Calculated properties

An In atom (bonded to 5 O; to 6 O without the defect; 3.03 Å from the defect) at an O vacancy holding one H (charge -1; as H on metal; the missing O was bonded to 3 In and 1 Zn; nearest metals Zn at 1.5 Å, Zn at 1.7 Å, Zn at 1.8 Å, Zn at 2.4 Å and Zn at 3.2 Å) in InGaZnO₄ with an amorphous structure was studied in LAK on r²SCAN geometries (remark: such values missed their lab check, which had only other elements; a learned potential made the glass; metals trap two of the electrons, and in HSE06 such forms are almost never as stable as charge +1; includes a lasting rearrangement of the glass), where its ¹¹⁵In NQCC (C_Q) equals -249 MHz.
Within HISS, P_Si in α-quartz O₂Si (M_tot = 1 μ_B at q = 0, M_tot = 0 μ_B at q = -1, metastable state at q = 0) (remark: one charge is never the lowest (negative U); this method missed its lab check) is found to have a (0/−1) charge transition level above the VBM of 6.18 eV and a (0/−1) charge transition level below the CBM of 2.79 eV.